First-principles data

Q: What does PBEsol on HSE06 geometries give for Cd_Ga in wurtzite gallium mononitride (space group P63mc) (q = 0, S = 1/2, approximate Cs symmetry)?
A: The N↑ − N↓ summed over all Cd atoms is 0.03 electrons, the N↑ − N↓ summed over all Ga atoms is 0.01 electrons and the N↑ − N↓ summed over all N atoms is 0.96 electrons.

Q: What does r²SCAN on HSE06 geometries give for Cd on Ga's site next to Zn on Ga's site in zinc-blende GaP (space group F-43m) (charge -1, spin 1/2, about Cs symmetry)?
A: The N↑ − N↓ summed over all Cd atoms is 0.04 electrons, the N↑ − N↓ summed over all Ga atoms is 0.05 electrons, the N↑ − N↓ summed over all P atoms is 0.88 electrons and the N↑ − N↓ summed over all Zn atoms is 0.03 electrons.